formula; symmetry; case; functional; result; observed
AlZr2SiTe2; P-4m2, No. 115; -; r2SCAN meta-GGA; "crystal density 6.29 g/cm^3; decomposition energy (negative if stable) 91 meV per atom; cohesive energy per atom 4.83 eV per atom; total density of states (TDOS) at EF 0.24 per eV per atom"; -
CeN; Fm-3m; -; r2SCAN meta-GGA; "crystal density 7.81 g/cm^3; decomposition energy (negative if stable) -163 meV per atom; cohesive energy per atom 6.08 eV per atom; total density of states (TDOS) at EF 0.88 per eV per atom"; density 8.09 g/cm³ (cubic, theoretical), cohesive energy 293 kcal/mol, or 6.35 eV per atom (six-coordinate structure)
Ag2MoO5; P-1, No. 2; -; r²SCAN+U; crystal density 5.73 g/cm^3; -
AgScZr2Te6; P312; -; r2SCAN meta-GGA; "crystal density 6.00 g/cm^3; cohesive energy per atom 4.19 eV per atom"; -
BaLaSiO3N; P212121, No. 19; -; r2SCAN meta-GGA; "crystal density 5.86 g/cm^3; decomposition energy (negative if stable) 29 meV per atom; cohesive energy per atom 6.31 eV per atom"; -
In3AlS6; I41/amd, No. 141; -; r²SCAN+rVV10; "crystal density 4.16 g/cm^3; cohesive energy per atom 3.89 eV per atom"; -
Ti2AuN MAX phase; -; spin-paired calculation; r2SCAN meta-GGA; "crystal density 9.55 g/cm^3; cohesive energy per atom 5.60 eV per atom; total density of states (TDOS) at EF 0.368 per eV per atom"; -
Ti2Si; I4/mcm; -; r2SCAN meta-GGA; "crystal density 4.44 g/cm^3; decomposition energy (negative if stable) -1 meV per atom; cohesive energy per atom 5.39 eV per atom; total density of states (TDOS) at EF 0.43 per eV per atom"; -
La2HgTiO6; P21/c; -; r2SCAN meta-GGA; "crystal density 7.47 g/cm^3; decomposition energy (negative if stable) 72 meV per atom; cohesive energy per atom 5.96 eV per atom"; -
W3Ni4Pd4; C2/m, No. 12; -; r2SCAN meta-GGA; "crystal density 13.68 g/cm^3; decomposition energy (negative if stable) 44 meV per atom; cohesive energy per atom 5.39 eV per atom; total density of states (TDOS) at EF 0.59 per eV per atom"; -
Sr4Pb4FeGa3V4O24; P-43m; -; HSE06 hybrid DFT; "crystal density 7.35 g/cm^3; decomposition energy (negative if stable) 168 meV per atom"; -
SrCu2SiS4; I-42m; -; r²SCAN+rVV10; "crystal density 3.97 g/cm^3; decomposition energy (negative if stable) 31 meV per atom; cohesive energy per atom 4.46 eV per atom"; SrCu2SiS4 (phase not stated): density 3.825 g/cm³ (X-ray density, trigonal)